[r²SCAN+SOC] BiAu4Pd5 (110) surface (P4/mmm), 9.5 Å film (remark: doubtful: it includes the strain energy of another functional's geometry): surface energy = 1.0 J/m2
[DFT-HSE06] Zn3SrBa2O6 (C2): enthalpy of formation = -2.1 eV per atom